DFT results

According to r2SCAN+rVV10, the band of the O-H stretch of weakly hydrogen-bonded OH bonded to Si (2 modes per cell) at the reacting site after the step O-H* + SiMe3(NMe2) → O-SiMe3* + HNMe2 on α-cristobalite SiO₂(101) slab bearing 4.9 single silanols (≡Si-OH) per square nanometer of surface (cell area 1.6 nm²) (remark: such values missed their lab check in r2SCAN+rVV10; the product may have lower forms) has a lower end of the band's harmonic frequency range of 3772 1/cm, an upper end of the band's harmonic frequency range of 3781 1/cm, a harmonic vibrational wavenumber for light polarised along the surface normal of 3772 1/cm and a harmonic frequency for in-plane polarization of 3777 1/cm.
At the r2SCAN+rVV10 level, the band of the antisymmetric C-H stretch of CH3 bonded to C (2 modes per cell) at the reacting site after the step O-H* + Ru(EtCp)(dmpd) → O-Ru(EtCp)* + Hdmpd (dmpd = 2,4-dimethylpentadienyl) on hydroxylated monoclinic HfO₂(1̄11) with terminal and bridging OH densities of 2.3 and 2.3 nm⁻² respectively (cell area 1.3 nm²) (remark: such values missed their lab check in r2SCAN+rVV10; the product may have lower forms) shows a lower end of the band's harmonic frequency range of 3084 1/cm and an upper end of the band's harmonic frequency range of 3116 1/cm.